DFT results

| compound | space group | case | theory | remark | E_f [eV] |
|---|---|---|---|---|---|
| orthorhombic RuWO4 | Cmmm | neutral Ru antisite on the W site (Ru_W), 24-atom cell, from the pure elements | DFT-r2SCAN | - | 2.4 |
| tetragonal Ga6CuSr | P4/mmm | neutral Ga vacancy (V_Ga) (next to 5 Ga), 32-atom cell, from the pure elements | r²SCAN+rVV10 | - | 1.2 |
| tetragonal PtZr4Si | P4/mcc | neutral Pt self-interstitial (Pt_i), 24-atom cell, from the pure elements | DFT-PBEsol | - | 1.8 |
| monoclinic Si7C3Ge4 | Cm | neutral Si vacancy (V_Si) (site 7 of 7), 42-atom cell, from the pure elements | DFT-PBEsol | - | 1.2 |
| rhombohedral Cu5Ge | R32 | neutral Cu vacancy (V_Cu) (next to 9 Cu and 3 Ge), 24-atom cell, Cu-rich | PET-OMAD-S (machine-learned potential) | - | 0.6 |
| orthorhombic Ta2HfC2 | Immm | neutral C self-interstitial (C_i), 35-atom cell, from the pure elements | PET-OMat-S (machine-learned potential) | - | -1.5 |
| CaBiO3 | C2/c | neutral Bi vacancy (site 1 of 2), 40-atom cell, from the pure elements | MACE-MPA-0 (machine-learned potential) | - | 4.9 |
| trigonal Hg3Cd3S5Te | P3m1 | neutral Cd antisite on the Hg site (Cd_Hg) (site 1 of 3), 36-atom cell, from the pure elements | DFT-r2SCAN | - | -1.2 |
| orthorhombic tantalum pentoxide | Cmmm | neutral O vacancy (V_O) (site 2 of 3), 28-atom cell, Ta-rich | DFT-PBEsol | - | 1.9 |
| hexagonal HfLa3Sb5 | P6_3/mcm | neutral Sb vacancy (V_Sb) (7-fold site), 36-atom cell, from the pure elements | DFT-HSE06 | doubtful: it includes the strain energy of another functional's geometry | 2.0 |
| tetragonal Ga4Au3La2Mg | P-4m2 | neutral Mg self-interstitial (Mg_i), 30-atom cell, from the pure elements | BEEF-vdW | doubtful: it includes the strain energy of another functional's geometry | 2.4 |
| orthorhombic AlGa4In3As8 | Amm2 | neutral Ga vacancy (V_Ga), 32-atom cell, from the pure elements | DFT-HSE06 | doubtful: it includes the strain energy of another functional's geometry | 4.1 |
| BaSrSiO4 | P21/m | neutral O vacancy (site 2 of 3), 56-atom cell, from the pure elements | MACE-MPA-0+D3(BJ) (machine-learned potential) | - | 6.2 |
| trigonal W8NbTa3 | P3m1 | neutral Nb antisite on the Ta site (Nb_Ta) (next to 8 W), 36-atom cell, from the pure elements | DFT-PBEsol | - | 0.1 |
| tetragonal In2MgPo4 | I-4 | neutral In vacancy (V_In) (site 2 of 2), 35-atom cell, from the pure elements | DFT-PBEsol | - | 1.9 |
| orthorhombic NiZrSi | Pnma | neutral Zr antisite on the Ni site (Zr_Ni), 24-atom cell, from the pure elements | SevenNet-0 (machine-learned potential) | - | 2.0 |
| tetragonal Mo3WN2 | P-4m2 | neutral Mo vacancy (V_Mo) (site 3 of 3), 24-atom cell, from the pure elements | DFT-HSE06 | doubtful: it includes the strain energy of another functional's geometry | 1.2 |
| orthorhombic Ga5InP3As3 | Pmm2 | neutral As antisite on the Ga site (As_Ga) (next to 4 As), 24-atom cell, from the pure elements | DFT-r2SCAN | - | 2.4 |
| BaCaGa2Si2 | P63/mmc | neutral Ba vacancy, 36-atom cell, from the pure elements | r²SCAN+SOC | - | 2.5 |
| tetragonal CdBeGe2As4 | I-4 | neutral As antisite on the Cd site (As_Cd), 32-atom cell, from the pure elements | r²SCAN+rVV10 | doubtful: it includes the strain energy of another functional's geometry | 2.3 |
| tetragonal Ga4Ni3RuY2 | P-4m2 | neutral Ni vacancy (V_Ni) (4-fold site), 30-atom cell, from the pure elements | DFT-r2SCAN | - | 1.4 |
| SnHf2S5Se | - | neutral Se antisite on the S site (Se_S) (site 2 of 5) in a sheet, 27-atom cell, from the pure elements | MS-B86bl | doubtful: it includes the strain energy of another functional's geometry | 0.1 |
| tetragonal InZn4Pt3La2 | P-4m2 | neutral Zn antisite on the Pt site (Zn_Pt) (8-fold site), 30-atom cell, from the pure elements | DFT-r2SCAN | - | 1.0 |
| rhombohedral NiHfSi | R-3m | neutral Ni vacancy (V_Ni) (7-fold site), 36-atom cell, from the pure elements | r²SCAN+rVV10 | doubtful: it includes the strain energy of another functional's geometry | 1.6 |
| monoclinic Al3In3As2Sb4 | Cm | neutral Al vacancy (V_Al) (next to 2 As and 2 Sb), 36-atom cell, from the pure elements | DFT-HSE06 | doubtful: it includes the strain energy of another functional's geometry | 3.0 |
| Ir2Rh | P4/mmm | neutral Rh vacancy, 54-atom cell, Ir-rich | DFT-r2SCAN | - | 2.1 |
| monoclinic pentacopper silicide | Cm | neutral Cu vacancy (V_Cu) (site 1 of 5), 36-atom cell, Cu-rich | DFT-HSE06 | doubtful: it includes the strain energy of another functional's geometry | 0.6 |
| ZrRhNiIn | F-43m | neutral Rh vacancy, 32-atom cell, from the pure elements | DFT-r2SCAN | - | 1.2 |
| orthorhombic Al5P2AsSb2 | Imm2 | neutral As antisite on the Sb site (As_Sb), 70-atom cell, from the pure elements | DFT-PBEsol | - | -0.7 |
| tetragonal Ag4Pd5 | I4/mmm | neutral Ag antisite on the Pd site (Ag_Pd) (next to 6 Ag and 6 Pd), 27-atom cell, Ag-rich | DFT-PBEsol | - | -0.1 |
| monoclinic Ga7P4Sb3 | Cm | neutral Sb antisite on the P site (Sb_P) (site 3 of 4), 42-atom cell, from the pure elements | DFT-HSE06 | doubtful: it includes the strain energy of another functional's geometry | 0.4 |
| Y4AgSeS2 | P2/m | neutral Se-on-S antisite (site 1 of 2), 32-atom cell, from the pure elements | DFT-r2SCAN | - | 0.5 |